Simulation summary

Formula  Space group  Case  Functional  Tensile stress across the cleavage plane when rigidly opened by 0.25 Å [GPa]  Tensile stress across the cleavage plane when rigidly opened by 0.45 Å [GPa]  Tensile stress across the cleavage plane when rigidly opened by 0.65 Å [GPa]  Tensile stress across the cleavage plane when rigidly opened by 0.9 Å [GPa]  Tensile stress across the cleavage plane when rigidly opened by 1.4 Å [GPa]  Tensile stress across the cleavage plane when rigidly opened by 2.2 Å [GPa]
Co  P63/mmc  cleavage through a sheet of interstitial H in the (0001) plane, 38.25 H per nm² or 2 per primitive cell of the plane, neutral cell, cut between atomic planes 1.98 Å apart  DFT-PBEsol  28.4  33.4  31.1  24.1  10.0  2.08
copper  Fm-3m  cleavage along a (111) plane doped with Ni at Cu sites, 1 Ni per 4 primitive in-plane unit cells (planar density 4.52 × 10¹⁴ cm⁻²), electrically neutral cell, fracture plane between layers initially 2.06 Å apart  DFT (r2SCAN)  20.4  23.9  22.8  18.9  11.1  4.24